Relaxed structures from a DFT study of a Si vacancy near the interface of SiO2 on relaxed Si0.25Ge0.75(001)

They can include metastable forms and reference structures, such as a clean host or a free molecule. Learned potentials proposed many of the starting structures, and made any amorphous part.

A periodic cell (Ge70H4O72Si65, charge +2), relaxed in r2SCAN:
211
Lattice="11.2212 0 0 0 11.2212 0 0.0683 0.5976 30.4881" pbc="T T T"
O 10.593 5.563 0.107
O 11.159 0.296 0.373
O 5.399 9.269 0.448
Ge 6.682 1.139 0.475
Ge 1.682 7.413 0.463
O 3.592 11.085 0.463
Si 4.813 4.794 0.699
Si 6.708 6.349 0.725
Si 0.995 1.468 0.805
Si 10.103 10.35 0.828
Si 9.673 4.481 0.893
Si 5.91 8.351 1.706
Si 2.784 0.355 1.828
Ge 5.692 2.908 1.916
Ge 2.925 5.804 1.859
Ge 8.357 0.176 2.026
Ge 0.125 8.623 1.965
Ge 11.089 3.025 2.116
Ge 8.341 5.73 2.333
Ge 4.201 1.589 3.33
Ge 1.49 4.398 3.334
Ge 4.318 7.246 3.279
Ge 7.075 9.804 3.32
Ge 1.602 10.006 3.319
Ge 9.889 7.254 3.423
Ge 9.733 1.584 3.51
Ge 7.038 4.166 3.58
Ge 5.616 11.292 4.697
Ge 0.065 0.122 4.752
Si 2.865 2.994 4.765
Ge 5.599 5.731 4.789
Ge 0.06 5.77 4.789
Si 2.946 8.605 4.753
Si 8.505 8.6 4.831
Si 8.467 2.925 4.999
Ge 1.462 1.589 6.135
Ge 1.501 7.212 6.133
Ge 7.089 7.156 6.144
Ge 7.024 1.476 6.199
Si 4.213 4.347 6.183
Si 9.887 4.371 6.212
Si 4.258 9.96 6.165
Si 9.884 9.969 6.177
Ge 2.876 0.151 7.557
Ge 5.632 2.95 7.585
Ge 0.062 2.972 7.585
Ge 2.859 5.758 7.568
Ge 8.488 5.762 7.591
Ge 0.062 8.587 7.577
Ge 5.667 8.582 7.553
Ge 8.496 11.333 7.595
Ge 4.226 1.571 9.029
Ge 9.869 1.568 9.004
Ge 7.097 4.337 9.014
Ge 1.475 4.353 9.015
Ge 4.256 7.181 8.978
Ge 9.858 7.192 9.022
Ge 7.081 9.947 9.013
Ge 1.483 9.971 9.016
Si 2.878 2.992 10.431
Si 8.532 2.974 10.413
Ge 0.04 5.74 10.41
Ge 5.64 5.753 10.403
Si 2.892 8.566 10.394
Si 8.471 8.591 10.42
Ge 0.051 11.373 10.438
Ge 5.673 11.367 10.429
Ge 1.488 1.6 11.828
Ge 7.116 1.617 11.792
Si 9.906 4.322 11.818
Si 4.247 4.37 11.798
Ge 1.483 7.156 11.771
Ge 7.058 7.191 11.8
Si 4.257 9.942 11.756
Si 9.839 9.961 11.777
Ge 8.49 5.733 13.133
Ge 11.231 8.546 13.118
Ge 2.92 11.338 13.148
Ge 5.691 3.047 13.184
Ge 2.851 5.719 13.23
Ge 5.621 8.588 13.242
Ge 8.514 11.403 13.197
Ge 0.128 3.033 13.312
Ge 4.354 1.553 14.533
Ge 1.42 9.952 14.482
Ge 9.889 7.074 14.564
Ge 7.131 9.975 14.617
Ge 9.881 1.602 14.673
Ge 7.023 4.494 14.682
Ge 4.109 7.214 14.68
Ge 1.589 4.357 14.87
Si 8.581 8.568 15.887
Si 8.507 3.14 16.023
Ge 5.709 6.075 16.048
Si 2.66 8.599 16.032
Ge 0.105 11.351 16.006
Si 3.027 2.737 16.119
Ge 5.689 11.372 16.075
Ge 0.063 5.822 16.188
Si 10.33 9.519 17.148
Si 2.019 0.882 17.217
Si 7.418 1.45 17.159
O 4.229 3.272 17.174
Ge 3.731 10.379 17.177
Si 7.125 7.492 17.389
Si 0.803 7.822 17.355
Ge 9.962 4.249 17.586
H 10.943 3.166 18.053
O 8.426 0.912 18.301
O 7.817 6.371 18.309
O 6.53 8.65 18.387
H 3.995 10.077 18.643
O 9.838 9.923 18.67
Si 4.187 3.312 18.815
O 1.796 0.989 18.855
O 0.868 7.669 18.998
O 3.235 4.611 19.157
Si 8.786 5.503 19.254
O 5.704 3.437 19.42
Si 8.999 11.073 19.433
Si 2.742 1.803 19.91
O 0.752 5.236 19.9
Si 6.642 9.173 19.925
O 9.797 6.553 19.978
Si 0.182 6.733 20.136
O 7.662 10.424 20.065
Si 2.096 4.489 20.328
O 7.847 4.702 20.303
O 5.173 9.628 20.443
O 9.963 0.625 20.477
O 1.761 2.933 20.578
Si 6.369 4.185 20.736
O 7.155 7.979 20.898
O 3.363 0.921 21.111
O 5.331 5.362 21.096
O 3.844 7.481 21.254
O 0.557 7.298 21.587
O 2.723 5.137 21.656
Si 4.396 8.934 21.703
Si 4.072 6.002 21.866
Si 10.646 11.48 21.927
O 6.53 3.211 22.006
O 1.043 11.459 21.994
O 3.153 9.806 22.206
O 10.124 9.98 22.199
Si 2.625 11.333 22.321
Si 6.963 7.949 22.519
O 5.548 8.7 22.84
O 10.117 1.274 23.048
O 6.978 6.425 23.017
Si 0.436 6.98 23.172
O 8.15 8.687 23.269
O 10.915 5.565 23.395
O 4.267 6.04 23.466
Si 9.637 9.2 23.521
Si 6.514 2.927 23.612
O 3.044 0.638 23.789
O 1.873 7.024 23.881
O 10.72 8.078 23.875
O 7.746 1.956 23.983
O 5.186 2.096 23.955
Si 9.331 1.97 24.275
O 9.797 3.488 24.336
O 6.551 4.317 24.46
Si 7.101 5.847 24.531
Si 3.141 6.35 24.601
Si 10.063 5.02 24.66
Si 4.077 1.336 24.835
O 9.514 10.158 24.778
O 8.674 5.812 24.898
O 2.755 4.971 25.327
O 6.353 6.872 25.556
O 9.677 1.275 25.703
O 3.25 2.43 25.675
O 3.767 7.392 25.652
O 4.754 11.535 25.907
O 10.951 5.16 25.995
Si 10.126 10.969 26
O 0.526 10.842 26.078
Si 3.254 3.867 26.386
Si 5.162 7.562 26.454
O 5.248 9.137 26.848
O 4.699 4.249 27.005
Si 4.486 10.542 27.173
O 2.869 10.39 27.278
O 9.532 10.323 27.364
Si 1.401 11.02 27.441
O 2.265 3.822 27.641
Si 10.755 5.066 27.585
O 1.376 1.366 27.798
O 5.132 6.722 27.839
O 9.255 5.557 27.967
O 10.995 3.546 28.132
Si 5.285 5.15 28.207
O 0.603 6.087 28.267
Si 1.227 2.853 28.379
O 6.832 4.695 28.358
O 0.624 10.223 28.623
O 4.98 11.125 28.633
Si 10.287 9.749 28.674
O 10.339 8.148 28.853
Si 8.099 5.387 29.072
Si 0.181 7.078 29.48
O 4.54 4.937 29.635
H 7.453 2.304 29.738
O 7.565 6.789 29.744
O 9.508 10.367 29.947
O 1.588 2.819 29.951
O 8.704 4.442 30.269
Si 5.095 11.3 30.26
H 2.76 9.041 30.45

A periodic cell (Ge70H4O72Si65, charge +2), relaxed in r2SCAN:
211
Lattice="11.2212 0 0 0 11.2212 0 0.0683 0.5976 30.4881" pbc="T T T"
O 10.696 5.494 0.167
O 11.181 0.384 0.338
O 3.594 11.134 0.414
Ge 6.679 1.16 0.469
Ge 1.73 7.448 0.525
O 5.37 9.295 0.516
Si 4.828 4.835 0.701
Si 6.711 6.398 0.742
Si 1.011 1.555 0.802
Si 10.116 10.431 0.759
Si 9.658 4.483 0.892
Si 2.797 0.399 1.795
Si 5.905 8.378 1.762
Ge 5.692 2.939 1.917
Ge 2.947 5.823 1.902
Ge 0.116 8.686 1.945
Ge 8.366 0.203 2.016
Ge 11.059 3.04 2.156
Ge 8.351 5.766 2.332
Ge 4.196 1.625 3.331
Ge 1.473 4.428 3.349
Ge 4.321 7.27 3.324
Ge 7.087 9.841 3.336
Ge 1.596 10.059 3.306
Ge 9.889 7.304 3.418
Ge 9.718 1.596 3.536
Ge 7.038 4.205 3.581
Ge 5.614 0.11 4.713
Ge 0.065 0.15 4.782
Si 2.852 3.026 4.787
Ge 0.053 5.818 4.807
Ge 5.605 5.762 4.827
Si 2.93 8.647 4.765
Si 8.503 8.632 4.858
Si 8.454 2.956 5.017
Ge 7.011 1.513 6.221
Ge 1.45 1.625 6.166
Si 4.2 4.388 6.207
Si 9.874 4.409 6.222
Ge 7.087 7.192 6.179
Ge 1.49 7.257 6.154
Si 4.245 10 6.176
Si 9.879 10.001 6.206
Ge 2.867 0.182 7.592
Ge 0.044 3.012 7.619
Ge 5.606 2.979 7.614
Ge 2.851 5.811 7.611
Ge 8.481 5.788 7.63
Ge 0.054 8.62 7.617
Ge 5.648 8.621 7.587
Ge 8.484 11.367 7.635
Ge 9.845 1.613 9.048
Ge 1.46 4.395 9.042
Ge 7.061 4.367 9.033
Ge 4.231 7.249 9.038
Ge 7.053 9.99 9.049
Ge 4.211 1.603 9.066
Ge 9.851 7.223 9.055
Ge 1.468 10.011 9.054
Ge 5.613 5.781 10.44
Si 8.447 8.612 10.445
Si 2.858 3.025 10.465
Si 8.474 3.004 10.461
Ge 0.037 5.775 10.459
Si 2.875 8.648 10.488
Ge 0.043 11.412 10.481
Ge 5.647 11.406 10.496
Si 4.211 4.403 11.84
Si 9.847 4.372 11.829
Ge 1.474 7.196 11.834
Ge 7.015 7.226 11.817
Si 9.802 10 11.788
Ge 1.479 1.647 11.875
Ge 7.06 1.658 11.877
Si 4.23 10.043 11.882
Ge 11.199 8.6 13.142
Ge 8.445 5.773 13.166
Ge 8.473 11.396 13.235
Ge 2.93 0.285 13.329
Ge 0.03 3.033 13.29
Ge 5.649 3.125 13.283
Ge 2.85 5.753 13.305
Ge 5.577 8.579 13.282
Ge 1.4 10.003 14.5
Ge 9.815 7.157 14.577
Ge 7.063 9.96 14.633
Ge 9.837 1.605 14.688
Ge 6.981 4.594 14.749
Ge 4.317 1.825 14.85
Ge 1.429 4.391 14.811
Ge 4.177 7.173 14.787
Si 8.402 3.081 15.964
Si 2.656 8.604 15.987
Si 8.502 8.576 15.973
Ge 0.045 11.336 16.044
Ge 5.704 11.366 16.083
Ge 11.192 5.861 16.151
Ge 5.596 5.927 16.346
Si 2.67 2.975 16.381
Ge 3.707 10.382 17.143
Si 10.319 9.473 17.179
Si 1.954 0.865 17.26
Si 7.346 1.463 17.274
Si 0.844 7.815 17.323
Ge 9.884 4.198 17.461
Si 7.103 7.461 17.53
O 3.034 3.951 17.718
H 10.889 3.113 17.875
O 8.586 0.899 18.203
O 7.922 6.45 18.499
O 6.524 8.635 18.542
H 3.946 10.035 18.611
O 9.886 9.866 18.724
Si 5.749 2.317 18.754
O 1.829 0.916 18.931
O 4.36 1.584 18.971
O 1.092 7.595 18.954
Si 2.526 4.383 19.216
O 1.041 5.01 19.183
Si 8.951 5.463 19.245
Si 9.084 11.102 19.383
O 5.98 3.47 19.786
Si 2.962 1.585 19.869
Si 0.528 6.389 19.885
O 10.136 6.359 19.89
O 3.457 5.445 19.972
Si 6.705 9.282 20.024
O 7.704 10.558 20.035
O 2.522 3.091 20.176
O 10.061 0.647 20.429
O 8.169 4.725 20.471
O 5.277 9.832 20.589
Si 6.667 4.4 20.951
O 5.741 5.697 21.023
O 3.97 7.653 21.117
O 7.268 8.17 21.07
O 3.324 0.897 21.252
Si 4.188 6.076 21.268
O 1.036 6.462 21.412
Si 4.45 9.044 21.759
Si 10.606 11.518 21.93
O 10.058 10.032 22.194
O 0.995 11.486 22.161
O 6.626 3.489 22.259
O 3.122 9.787 22.274
Si 2.58 11.304 22.438
Si 6.995 8.069 22.673
O 3.784 5.636 22.785
O 9.957 1.372 22.935
Si 0.478 6.523 22.936
O 5.541 8.76 22.946
O 10.54 7.627 23.014
O 7.007 6.533 23.168
O 10.996 5.136 23.397
Si 9.765 8.977 23.37
O 8.164 8.819 23.482
Si 6.466 3.08 23.817
O 3.076 0.59 23.879
O 1.743 6.823 23.899
O 5.153 2.187 24.058
O 7.721 2.15 24.171
Si 3.168 6.12 24.231
Si 9.287 1.842 24.329
Si 7.197 5.882 24.642
O 6.4 4.461 24.674
Si 10.174 4.78 24.747
O 10.01 3.185 24.824
O 8.762 5.565 24.832
O 10.299 9.479 24.786
Si 4.097 1.308 24.911
O 4.084 7.179 25.054
O 2.989 4.821 25.169
O 9.427 0.679 25.431
O 6.604 6.954 25.716
O 3.196 2.298 25.801
Si 10.273 10.62 25.904
O 4.841 11.502 25.931
O 11.028 5.238 26.033
O 0.598 11.019 26.146
Si 5.144 7.481 26.256
Si 3.272 3.794 26.377
O 5.064 9.034 26.733
O 4.696 4.033 27.106
Si 4.494 10.499 27.171
O 9.627 10.019 27.264
O 2.885 10.495 27.34
Si 1.421 11.121 27.531
O 2.184 3.914 27.551
Si 10.776 5.162 27.617
O 4.852 6.601 27.588
O 1.38 1.439 27.978
O 9.271 5.674 27.964
O 10.97 3.641 28.191
Si 5.233 5.131 28.157
O 6.823 4.842 28.286
O 0.631 6.173 28.299
Si 1.217 2.969 28.421
O 0.643 10.224 28.64
O 5.061 11.01 28.634
Si 10.319 9.715 28.688
Si 8.084 5.5 29.041
O 10.348 8.158 29.079
O 4.56 5.012 29.631
Si 0.24 7.083 29.58
H 7.447 2.348 29.739
O 7.536 6.886 29.739
O 9.514 10.5 29.853
O 1.598 3.004 29.995
O 8.671 4.535 30.236
Si 5.107 11.294 30.252
H 2.798 9.068 30.48

A periodic cell (Ge70H4O72Si65, charge +2), relaxed in r2SCAN:
211
Lattice="11.2212 0 0 0 11.2212 0 0.0683 0.5976 30.4881" pbc="T T T"
O 10.676 5.503 0.181
O 11.15 0.357 0.336
O 3.588 11.146 0.426
Ge 6.679 1.193 0.492
Ge 1.715 7.437 0.501
O 5.375 9.317 0.475
Si 4.81 4.824 0.707
Si 6.692 6.391 0.718
Si 10.086 10.399 0.739
Si 0.973 1.523 0.824
Si 9.652 4.48 0.911
Si 5.888 8.381 1.716
Si 2.772 0.392 1.798
Ge 5.677 2.946 1.929
Ge 2.925 5.816 1.882
Ge 0.097 8.668 1.918
Ge 8.353 0.19 1.999
Ge 11.04 3.027 2.16
Ge 8.321 5.764 2.321
Ge 4.171 1.622 3.321
Ge 1.458 4.422 3.334
Ge 4.303 7.269 3.292
Ge 7.057 9.837 3.31
Ge 1.572 10.042 3.288
Ge 9.866 7.3 3.397
Ge 9.694 1.579 3.527
Ge 7.016 4.209 3.582
Ge 0.038 0.136 4.747
Ge 5.584 0.098 4.679
Si 2.907 8.634 4.73
Si 2.827 3.015 4.761
Ge 0.027 5.807 4.769
Ge 5.577 5.757 4.799
Si 8.48 8.629 4.818
Si 8.429 2.945 4.99
Ge 1.419 1.615 6.129
Ge 7.057 7.193 6.14
Ge 1.458 7.252 6.115
Si 4.213 9.993 6.141
Ge 6.973 1.511 6.187
Si 4.169 4.382 6.175
Si 9.846 4.402 6.187
Si 9.848 9.997 6.17
Ge 2.829 0.173 7.539
Ge 2.809 5.793 7.549
Ge 5.618 8.616 7.531
Ge 5.576 2.973 7.572
Ge 11.23 3.003 7.564
Ge 8.452 5.785 7.575
Ge 0.016 8.613 7.562
Ge 8.449 11.364 7.574
Ge 4.168 1.596 9.012
Ge 9.803 1.611 8.986
Ge 1.417 4.388 8.985
Ge 7.033 4.372 8.985
Ge 4.197 7.228 8.962
Ge 9.814 7.221 9.004
Ge 1.428 10.003 9
Ge 7.025 9.987 8.988
Si 2.811 3.023 10.393
Si 8.442 3 10.395
Ge 5.582 5.789 10.373
Ge 11.216 5.77 10.392
Si 2.829 8.604 10.383
Si 8.407 8.614 10.38
Ge 5.613 11.397 10.41
Ge 11.205 11.402 10.405
Si 9.761 9.991 11.73
Ge 7.027 1.647 11.795
Ge 1.413 1.652 11.79
Si 4.177 4.401 11.752
Si 9.806 4.378 11.765
Ge 1.439 7.179 11.769
Ge 6.98 7.236 11.77
Si 4.203 9.977 11.751
Ge 8.409 5.79 13.101
Ge 11.145 8.569 13.063
Ge 2.839 11.39 13.109
Ge 11.2 3.034 13.23
Ge 5.589 3.107 13.172
Ge 2.841 5.748 13.227
Ge 5.562 8.62 13.23
Ge 8.421 11.39 13.159
Ge 1.359 9.965 14.4
Ge 9.784 7.148 14.539
Ge 4.251 1.645 14.584
Ge 9.749 1.63 14.605
Ge 7 10.029 14.623
Ge 6.962 4.538 14.658
Ge 4.123 7.205 14.733
Ge 1.398 4.452 14.766
Si 2.559 2.658 15.911
Si 8.327 3.05 15.938
Si 8.462 8.618 15.877
Ge 11.23 11.37 15.86
Si 2.587 8.615 15.955
Ge 5.654 11.464 16.076
Ge 11.155 5.898 16.16
Ge 5.768 6.109 16.168
Si 10.206 9.624 17.108
Ge 3.72 10.353 17.08
Si 1.925 0.749 17.171
Si 0.723 7.932 17.312
Si 6.972 1.82 17.399
Ge 9.858 4.165 17.372
Si 7.228 7.504 17.574
H 10.919 3.133 17.79
O 8.128 1.217 18.435
O 4.094 4.144 18.535
O 8.152 6.563 18.504
H 3.931 10.006 18.549
O 9.659 10.214 18.53
O 6.547 8.618 18.555
Si 5.188 2.876 18.716
O 1.697 0.728 18.808
O 4.196 1.599 18.951
O 0.906 7.805 18.952
O 1.674 5.397 19.075
Si 9.03 5.383 19.205
Si 8.841 11.321 19.394
Si 2.831 4.394 19.586
Si 2.772 1.511 19.75
O 10.369 6.024 19.839
O 2.131 2.98 19.877
Si 0.702 6.465 19.851
O 6.029 3.18 20.053
Si 6.644 9.263 20.057
O 7.602 10.555 20.095
O 9.906 0.758 20.44
O 8.162 4.69 20.378
O 5.157 9.706 20.548
Si 6.732 4.27 21.017
O 3.329 4.928 21.006
O 5.784 5.574 21.104
O 7.214 8.159 21.106
O 3.113 0.898 21.175
O 3.972 7.492 21.264
O 1.079 6.639 21.401
Si 4.331 5.973 21.692
Si 4.376 8.976 21.784
Si 10.485 11.521 21.91
O 9.938 10.013 22.045
O 3.051 9.774 22.244
O 0.874 11.449 22.196
O 6.909 3.53 22.423
Si 2.483 11.297 22.412
Si 6.954 8.094 22.715
Si 0.556 6.66 22.938
O 9.825 1.282 22.998
O 5.498 8.8 22.97
O 10.608 7.747 23.074
O 6.955 6.568 23.224
O 4.177 5.821 23.286
Si 9.732 9.057 23.323
O 11.076 5.277 23.4
O 8.145 8.829 23.502
O 3.067 0.64 23.808
Si 6.542 3.081 23.934
O 1.848 6.957 23.871
O 5.158 2.254 24.043
Si 9.281 1.879 24.397
O 7.682 2.049 24.404
Si 3.193 6.298 24.492
O 9.938 3.316 24.627
Si 10.185 4.892 24.699
Si 7.208 5.929 24.696
O 10.254 9.738 24.66
O 6.512 4.462 24.799
O 8.806 5.735 24.826
Si 4.066 1.377 24.863
O 2.837 4.995 25.36
O 3.965 7.383 25.405
O 9.65 0.896 25.617
O 3.174 2.413 25.717
O 6.576 6.99 25.762
Si 10.359 10.708 25.914
O 4.762 11.567 25.923
O 11.032 5.209 26.032
O 0.721 10.912 26.162
Si 3.241 3.857 26.419
Si 5.203 7.585 26.436
O 5.235 9.15 26.871
O 4.689 4.142 27.079
O 9.689 10.019 27.223
Si 4.545 10.587 27.214
O 2.951 10.448 27.453
O 2.22 3.864 27.648
Si 10.773 5.105 27.612
Si 1.477 11.061 27.58
O 4.98 6.69 27.772
O 1.401 1.389 27.99
O 9.268 5.615 27.962
O 10.969 3.576 28.16
Si 5.254 5.149 28.202
O 6.826 4.781 28.328
O 0.624 6.107 28.315
Si 1.211 2.913 28.446
O 5.108 11.18 28.643
Si 10.331 9.688 28.665
O 0.661 10.186 28.677
O 10.346 8.122 29.024
Si 8.094 5.455 29.055
O 4.545 4.954 29.65
Si 0.227 7.054 29.566
O 7.55 6.852 29.734
H 7.439 2.363 29.751
O 9.504 10.461 29.825
O 1.558 2.97 30.022
O 8.687 4.502 30.251
Si 5.118 11.353 30.272
H 2.792 9.055 30.471

A periodic cell (Ge70H4O72Si65), relaxed in r2SCAN:
211
Lattice="11.2212 0 0 0 11.2212 0 0.0683 0.5976 30.4881" pbc="T T T"
O 10.654 5.507 0.157
O 11.148 0.354 0.325
O 3.587 11.154 0.417
Ge 6.682 1.204 0.499
Ge 1.705 7.437 0.503
O 5.379 9.325 0.453
Si 4.807 4.832 0.71
Si 6.687 6.4 0.717
Si 0.972 1.518 0.827
Si 10.086 10.401 0.759
Si 9.646 4.485 0.915
Si 5.885 8.392 1.708
Si 2.772 0.397 1.8
Ge 5.677 2.959 1.933
Ge 2.923 5.824 1.881
Ge 0.097 8.675 1.927
Ge 8.355 0.198 2.004
Ge 11.043 3.034 2.149
Ge 8.316 5.774 2.317
Ge 4.172 1.628 3.322
Ge 1.456 4.429 3.337
Ge 4.305 7.284 3.287
Ge 7.049 9.846 3.31
Ge 1.576 10.051 3.295
Ge 9.863 7.305 3.405
Ge 9.697 1.592 3.531
Ge 7.015 4.221 3.588
Ge 0.037 0.15 4.748
Ge 5.585 0.112 4.681
Si 2.907 8.649 4.73
Si 2.826 3.029 4.757
Ge 0.026 5.817 4.769
Ge 5.573 5.772 4.795
Si 8.476 8.64 4.816
Si 8.43 2.96 4.987
Ge 1.428 1.624 6.13
Ge 7.059 7.2 6.143
Ge 1.462 7.259 6.118
Si 4.218 10.003 6.144
Ge 6.981 1.521 6.191
Si 4.171 4.393 6.175
Si 9.852 4.41 6.191
Si 9.848 10.005 6.172
Ge 2.835 0.188 7.539
Ge 5.621 8.628 7.531
Ge 8.451 0.155 7.574
Ge 0.019 3.017 7.562
Ge 5.578 2.991 7.563
Ge 2.809 5.809 7.553
Ge 8.455 5.793 7.573
Ge 0.017 8.625 7.562
Ge 4.181 1.611 9.013
Ge 9.82 1.619 8.983
Ge 1.425 4.399 8.992
Ge 7.036 4.38 8.987
Ge 4.205 7.236 8.969
Ge 9.819 7.227 9.005
Ge 1.437 10.014 8.998
Ge 7.032 9.991 8.99
Si 2.825 3.043 10.394
Si 8.455 3.008 10.382
Ge 5.59 5.802 10.377
Ge 11.21 5.778 10.4
Si 2.835 8.625 10.387
Si 8.408 8.62 10.38
Ge 5.617 11.408 10.401
Ge 11.219 11.418 10.406
Si 9.773 9.998 11.722
Ge 7.049 1.645 11.776
Ge 1.425 1.672 11.788
Si 4.191 4.415 11.763
Si 9.803 4.383 11.766
Ge 1.441 7.195 11.764
Ge 6.994 7.244 11.775
Si 4.218 9.991 11.757
Ge 8.39 5.769 13.11
Ge 11.144 8.582 13.07
Ge 2.871 11.431 13.109
Ge 5.64 3.111 13.15
Ge 11.216 3.065 13.228
Ge 2.846 5.789 13.219
Ge 5.551 8.617 13.233
Ge 8.436 11.391 13.156
Ge 1.371 9.994 14.38
Ge 9.771 7.147 14.532
Ge 9.776 1.63 14.595
Ge 4.292 1.67 14.553
Ge 7.031 10.011 14.615
Ge 1.438 4.448 14.73
Ge 6.953 4.55 14.666
Ge 4.167 7.195 14.736
Si 8.335 3.05 15.917
Si 2.613 8.632 15.916
Si 8.432 8.568 15.921
Ge 0.037 11.387 15.872
Si 2.824 2.894 15.971
Ge 5.683 11.475 16.043
Ge 11.188 5.894 16.116
Ge 5.496 5.797 16.269
Ge 3.712 10.417 17.018
Si 1.976 0.896 17.072
Si 10.205 9.622 17.067
Ge 9.879 4.168 17.343
Si 0.741 7.937 17.261
Si 6.974 1.831 17.393
Si 7.083 7.365 17.491
H 10.932 3.136 17.786
O 8.118 1.196 18.438
O 8.058 6.484 18.459
O 6.456 8.505 18.521
H 3.902 10.081 18.497
O 9.699 10.21 18.519
O 1.715 0.789 18.722
Si 5.205 2.897 18.754
O 4.117 4.176 18.781
O 0.936 7.788 18.908
O 4.211 1.615 18.959
O 1.645 5.352 19.187
Si 9.007 5.378 19.168
Si 8.825 11.278 19.362
Si 2.778 1.49 19.722
Si 2.801 4.37 19.741
O 10.323 6.082 19.805
Si 0.666 6.487 19.837
O 2.131 2.937 20.005
Si 6.608 9.183 19.99
O 7.586 10.464 20.022
O 6.101 3.095 20.092
O 8.173 4.7 20.392
O 9.857 0.722 20.455
O 5.14 9.653 20.535
Si 6.761 4.229 21.025
O 3.114 0.785 21.113
O 5.741 5.48 21.136
O 7.185 8.103 21.073
O 3.224 4.914 21.195
O 3.97 7.443 21.294
O 1.005 6.734 21.394
Si 4.323 5.932 21.757
Si 4.369 8.938 21.779
Si 10.474 11.491 21.901
O 9.952 9.974 22.045
O 0.869 11.428 22.192
O 3.049 9.729 22.276
O 6.981 3.515 22.449
Si 2.482 11.259 22.384
Si 6.944 8.062 22.679
Si 0.556 6.689 22.942
O 9.826 1.235 23.02
O 5.497 8.772 22.965
O 6.966 6.539 23.206
O 10.621 7.766 23.205
Si 9.707 9.062 23.343
O 11.084 5.296 23.395
O 4.244 5.846 23.367
O 8.124 8.808 23.472
O 3.073 0.65 23.769
Si 6.571 3.063 23.942
O 1.873 6.957 23.85
O 5.176 2.25 24.032
Si 9.292 1.879 24.398
O 7.687 2.01 24.437
Si 3.198 6.313 24.517
O 9.907 3.342 24.559
Si 10.18 4.91 24.682
Si 7.207 5.924 24.686
O 10.144 9.807 24.674
Si 4.066 1.378 24.835
O 6.542 4.443 24.814
O 8.809 5.762 24.836
O 2.815 5.011 25.377
O 3.929 7.407 25.456
O 9.716 0.973 25.662
O 3.184 2.427 25.687
O 6.552 6.988 25.738
Si 10.351 10.743 25.934
O 4.745 11.567 25.908
O 11.024 5.184 26.027
O 0.727 10.859 26.154
Si 3.24 3.861 26.414
Si 5.201 7.595 26.445
O 5.252 9.164 26.874
O 4.684 4.16 27.072
O 9.677 10.068 27.247
Si 4.548 10.597 27.212
O 2.955 10.439 27.452
O 2.221 3.844 27.643
Si 10.766 5.097 27.61
Si 1.478 11.045 27.572
O 5.001 6.702 27.783
O 1.385 1.381 27.946
O 9.26 5.604 27.956
O 10.967 3.567 28.156
Si 5.255 5.155 28.207
O 6.825 4.776 28.326
O 0.618 6.103 28.303
Si 1.206 2.897 28.438
O 5.107 11.204 28.633
Si 10.328 9.697 28.677
O 0.662 10.188 28.681
O 10.347 8.123 28.989
Si 8.091 5.452 29.06
O 4.54 4.957 29.647
Si 0.224 7.057 29.556
H 7.433 2.359 29.745
O 7.547 6.852 29.726
O 9.503 10.452 29.844
O 1.564 2.941 30.006
O 8.683 4.498 30.251
Si 5.12 11.369 30.272
H 2.775 9.052 30.449
